First-principles data

Crystal & Space group & experimental value & Theory & B_0 [GPa] \\
\hline
AgNO3 & R3c & AgNO3 (Pbca): bulk modulus = 28.8 GPa & SevenNet-0 (machine-learned potential) & 36 \\
rock-salt VC & Fm-3m & - & PET-OMAD-S (machine-learned potential) & 283 \\
ordered GaTa0.5Nb0.5N2 & P-6m2 & - & PET-OMat-S (machine-learned potential) & 263 \\
HfVN2 & P-6m2 & - & PET-OMat-S (machine-learned potential) & 287 \\
Cu3ZnS4 & P3m1 & - & MACE-MPA-0 (machine-learned potential) & 73 \\
galena (PbS) & - & bulk modulus = 62.8 GPa (rocksalt (B1)) & MS2 & 59 \\
LiYS2 & R-3m & - & PBE & 49 \\
CuBSe2 & P3m1 & - & PET-OMAD-S (machine-learned potential) & 86 \\